Calculated properties

According to a search for hops corrected in HSE06 (with a learned potential, which alone relaxed some or all structures), ZrSnO₄ (space group Cmmm) (remark: here with no correction for the supercell's size) has an O vacancy migration barrier for 3D diffusion (HSE06) of 1.47 eV.
According to r²SCAN, NbTc₂As (space group Fm3̄m) has a modulus of rigidity of 50 GPa and a Young's modulus E of 140 GPa.
According to r²SCAN, a (201̄) slab of Nd₃CuGa₃ (space group C2/m) has a work function Φ of 2.94 eV.
According to r²SCAN, the neutral sulfur vacancy (V_S) in ordered Sr₀.₇₅Ca₀.₂₅S (space group Cmmm) (S-rich) has a defect formation energy of 5.35 eV.